[PBEsol on r²SCAN+rVV10 geometries] polar o-phase (Pca21) Hf0.5Zr0.5O2 (110) film with 3 layers of metal ions and vacuum on both sides, clean slab, c as the polar axis, Hf layers alternating with Zr layers (remark: not checked against measurements; it may have no barrier to the lower form; only metastable): E_surf (mean of both faces) = 1.82 J m-2, energy with respect to the bulk monoclinic (P21/c) phase = 1448.4 meV per cation, vacuum-level difference ΔE_vac between the two sides (absolute value) = 0.05 eV
[r2SCAN meta-GGA] amorphous InGaZnO4 of low density (5.24 g/cm³), O atom (bonded to 1 In, 2 Ga and 1 Zn; 2.80 Å from the defect) at an O vacancy (charge 0; the missing O was bonded to 1 In and 2 Zn; nearest metals In at 1.7 Å, Zn at 1.7 Å, Zn at 2.9 Å, Ga at 3.1 Å and Ga at 3.3 Å) (remark: such values missed their lab check; a learned potential made the glass): ¹⁷O quadrupole coupling constant (C_Q) = -3.34 MHz, ηQ = 0.43
[DD-r²SCAN] cubic diamond (C), substitutional nickel, most stable configuration of each charge state: minimum principal component of the elastic dipole tensor, charge state +1, Fermi level at the valence band maximum (positive for expansion) = 17.1 eV, intermediate principal component of the defect elastic dipole in charge state +1, Fermi energy at the valence-band maximum, positive for a defect that expands the host = 17.3 eV, largest principal value of the elastic dipole tensor in charge state +1 with the Fermi level at the VBM (positive for lattice expansion) = 32.7 eV
[rev-vdW-DF2//r²SCAN+rVV10] α-cristobalite SiO2(101) with 4.9 single silanols per nm², reaction O-SiMe2(NMe2)* + H2 → O-SiHMe2* + HNMe2 (co-reactant's ligand exchange; following O-H* + SiMe2(NMe2)2 → O-SiMe2(NMe2)* + HNMe2; the grafted Si is bonded to one O of the surface), 1.63 nm² cell (remark: not checked against measurements): E_ads of the unreacted molecule (negative = bound) = -0.07 eV, ΔE_rxn from the separated reactants to the separated products = 0.98 eV, energy of the adsorbed products relative to the separated reactants, before desorption = 0.77 eV, ΔE_des of the gaseous product = 0.21 eV
[r²SCAN+rVV10//rev-vdW-DF2] Ru(0001): SiHOC(CH3)(CHC(CH3)(O))* -> SiOC(CH3)(CHC(CH3)(O))* + H* (remark: the same calculation in rev-vdW-DF2 missed its lab check): activation barrier relative to the adsorbed reactant = 0.16 eV
[HSE06 (relaxed in HSE06)] vacant O site in amorphous In–Ga–Zn oxide (In:Ga:Zn = 1:1:4), N = 156 atoms, sample 6, EF − E_CBM = 0, with respect to ½O2 (remark: a learned potential made the glass; not checked against measurements; corrected for the glass's own relaxation): E_f + Em (lowest formation energy, long-range migration barrier), q = +2 = 3.95 eV
[ωB97X-D3(BJ)] gaseous ReO2Cl3, name: trichlorodioxorhenium: largest Cl–Re–O bond angle = 125 deg, O-Re-O bond angle = 110 deg
[ωB97M-V//r²SCAN+rVV10] amorphous AlF3, reaction Al(HCOO)2* + F* → Al vacancy + AlF(HCOO)2(g) at a top Al atom (originally bonded to 5 F), 1.39 nm^2 surface supercell (remark: not checked against measurements; a state may be metastable; one site of one small amorphous model): energy cost of releasing the etch product from the surface into the gas phase = 4.11 eV
[r²SCAN+rVV10//rev-vdW-DF2] CH2OH on Mo(110) at an initial Cp coverage of 2.3 nm⁻², cell cross-section 1.75 nm^2 (remark: the same calculation in rev-vdW-DF2 missed its lab check on clean surfaces; the clean surface's cell may differ in width): adsorption energy difference from the bare surface (positive if weaker) = 0.16 eV
[ωB97M-V/SMD//B3LYP-D4] aqueous cleavage of the Si-N bond of Si(NHSiH3)2F-NHSiH3 (a cluster model of silicon nitride) by H2O2 (keeping its O-O bond), plus 3 explicit H2O, etchant conc. 1 M, proceeding associatively (remark: this method missed its lab check; the change with temperature is unreliable; ωB97M-V's Si-N barriers are far below those from measured etch rates): largest free energy barrier at 80 °C measured from the reactants or any preceding minimum = 83.4 kJ mol⁻¹, log10(k_Eyring/s⁻¹) per bond at 80 °C with 1 mol/L etchant = 0.5
[PBE0-D3(BJ)] gaseous Hf(NMe2)4: dipole moment = 0.01 D, HOMO energy level = -5.77 eV, theoretical HOMO-LUMO separation = 5.47 eV, zero-point vibrational energy (ZPVE) = 851.6 kJ mol⁻¹, S° at T = 298 K = 632 J/(mol K), strongest IR band position (harmonic) = 2962 cm-1
[LAK on r²SCAN geometries] amorphous In2O3, O atom (bonded to 4 In; 3.29 Å from the defect) at an O vacancy holding one H (charge +1; as H on metal; the missing O was bonded to 3 In; nearest metals In at 2.1 Å, In at 2.3 Å, In at 3.1 Å, In at 3.7 Å and In at 3.9 Å) (remark: such values missed their lab check; a learned potential made the glass; includes a lasting rearrangement of the glass): ¹⁷O quadrupole coupling constant (C_Q) = -2.26 MHz
[LAK] ZrVP (Pnma), relaxed using the r2SCAN functional, b the shortest axis and c the longest: specific Sharvin conductance, (001) plane = 0.328 ×10¹⁵ S/m², specific Sharvin conductance, (100) plane = 0.343 ×10¹⁵ S/m², specific Sharvin conductance, (010) plane = 0.306 ×10¹⁵ S/m², specific Sharvin conductance, (110) plane = 0.310 ×10¹⁵ S/m², specific Sharvin conductance, (101) plane = 0.337 ×10¹⁵ S/m², specific Sharvin conductance, (011) plane = 0.305 ×10¹⁵ S/m²
[r2SCAN meta-GGA] face-centered cubic Rh(100) coated with a thin melt-quenched Al2O3 film, layer atom density 52 per nm², sample mean (N = 2), simulation cell area 116 Å² (remark: a learned potential made the layer): average interfacial Rh-Al bond length (added atoms to substrate) = 2.89 angstrom, average interfacial Rh-O bond length (added atoms to substrate) = 2.13 angstrom
[rev-vdW-DF2] the reaction Ti(Cp)* → Ti(cyclo[CCHCHCHCH])* + H* on Si/Ti-terminated C54-TiSi2(131) (axes a < b < c): TS C···H distance (bond cleavage) = 1.71 angstrom, abs(ν_imag) at the TS, rigid slab = 976 cm-1, q_ads(TS), net Bader charge = 0.20 e, change in forward activation energy on including zero-point energy = -0.15 eV
[PBEsol on HSE06 geometries] amorphous Al2O3/amorphous In3GaZn2O8 heterostructure, O vacancy with added 2 H (charge +3; spin moment 1 μB; 1.9 Å into the amorphous In3GaZn2O8 from the interface; nearest its centre are O at 1.1 Å, H at 1.2 Å and H at 1.3 Å) in a stack (remark: atoms' shifts narrowly missed their lab check; one small model of the interface; includes a wider rearrangement of the stack; the passivant doesn't stay bonded at the defect): defect-induced initial-state Zn 2p CLS of a single atom at 4.7 Å from the centre of the defect = 0.89 eV
[r²SCAN+rVV10] a free-standing (210) film of 14 cation layers cut from rock salt (Fm-3m) MgO, bare (remark: not checked against measurements): mean nearest-neighbor cation–anion distance in cation layer 1 from the surface (two-face average) = 2.033 angstrom, mean nearest-neighbor cation–anion distance in cation layer 2 from the surface (two-face average) = 2.044 angstrom, mean nearest-neighbor cation–anion distance in cation layer 3 from the surface (two-face average) = 2.093 angstrom, mean nearest-neighbor cation–anion distance in cation layer 4 from the surface (two-face average) = 2.089 angstrom, mean nearest-neighbor cation–anion distance in cation layer 5 from the surface (two-face average) = 2.102 angstrom, mean nearest-neighbor cation–anion distance in cation layer 6 from the surface (two-face average) = 2.087 angstrom
[r²SCAN+rVV10 on rescaled rev-vdW-DF2 geometries] O_Rh defect 0.2 Å beneath the Al/Rh-terminated (110) surface of RhAl, relaxed O position: off-site (remark: the same calculation in rev-vdW-DF2 missed its lab check on pure metals; metastable, as the impurity lies lower away from the site): substitution energy ΔE_sub (O reservoir: H2O gas minus H2, Rh reservoir: solid Rh) = 1.75 eV
[harmonic transition-state theory on rev-vdW-DF2] CoO(CH2CHCH2)* → CoO* + CH2CHCH2* on Co(0001) (remark: this method missed its lab check on barriers): log10 of the forward rate constant in s⁻¹ at 200 °C = 5.5, log10 of the forward rate constant in s⁻¹ at 300 °C = 6.8, log10 of the forward rate constant in s⁻¹ at 400 °C = 7.7, log₁₀(k_−1/s⁻¹), reverse step, per site with θ = 1 for each reacting adsorbate, T = 300 °C = 8.9
[r²SCAN + Boltzmann transport with a constant mean free path] filled skutterudite LaFe4P12, r2SCAN-optimized geometry (remark: this method missed its lab check): Hall carrier concentration nH at 295 K (from the magnitude of the mean RH) = 0.875 ×10²² cm⁻³, Hall mobility at 295 K normalized to a 1 nm mean free path = 1.97 cm² V⁻¹ s⁻¹
[r²SCAN-D4/SMD//B3LYP-D4 with no outer waters] the aqueous equilibrium [TaF5(OH)]⁻ + HF ⇌ [TaF6]⁻ + H2O (remark: not checked against measurements, and ωB97M-V/SMD's mean absolute error on binding constants is 8.1 log units): log10 equilibrium constant (25 °C) = 8.2
[r2SCAN meta-GGA] wurtzite AlN (P63mc), antimony incorporated on the aluminum sublattice, uncharged: Sb–N distance to the 3 nearest N neighbors = 2.09 angstrom, Sb–N stretching force constant for the 3 nearest N neighbors = 10.9 eV/Å², separation between antimony and its 4th closest neighboring nitrogen atom = 2.62 angstrom, k_stretch(Sb–N) for the 4th nearest N = 0.7 eV/Å²
[ωB97X-D3(BJ)] gaseous CrBr3, name: chromium tribromide: ZPE = 0.077 eV
[PBE0-D3(BJ) on r²SCAN+rVV10 geometries] hydrogenated amorphous silicon, with 10% H (modelled as H12Si108), one HF molecule, at one cell's bottleneck, in a ring of 10 Si atoms, centred 2.08 Å from the nearest atom of the undisturbed glass, closest contact H to Si 2.29 Å (remark: not checked against measurements; a learned potential made the glass; for the intact gas, which may also react with the glass): bottleneck energy of the easiest permeation path through the glass, relative to the permeant in vacuum = 3.29 eV, migration barrier from the lowest-energy site to the highest saddle point on the most favorable path through the glass = 3.58 eV